DFT results

Be2K2TeS4 (Cccm, No. 66) by hybrid DFT (HSE06) -> calculated electronic band gap 2.44 eV
ordered Sr0.5Ca0.5TiO3 (Pmc21, No. 26) by r2SCAN+rVV10 -> calculated electronic band gap 2.73 eV
NaCaVO4 (Cmcm) by DFT (PBEsol) -> clamped-ion dielectric permittivity ε(∞) 3.37, lowest zone-center optical phonon frequency 62 cm-1, highest Γ-point phonon frequency including LO–TO splitting 945 cm-1, 1/ε∞ − 1/ε_0 0.222
CrKTe2 (R-3m, No. 166) by r2SCAN, averaged at 300 K -> avg. mh* 0.70 m_0
Sc2AsI2 (P-3m1, No. 164) by DFT-LDA -> calculated electronic band gap 0.00 eV
Hg2BaCs2F4 (C2/m, No. 12) by evGW0 from r2SCAN -> smallest direct gap from eigenvalue self-consistent GW0 4.05 eV
BiCs3Br6 (P42/m, No. 84) by r2SCAN+rVV10 -> crystal density 4.70 g/cm³, energy above the convex hull of competing phases -16 meV atom⁻¹, atomization energy per atom 3.01 eV atom⁻¹
Sc3As2Te (P-3m1, No. 164) by DFT (r2SCAN) -> ρ(300 K) for 8 nm × 8 nm wire from r2SCAN 37.2 μΩ·cm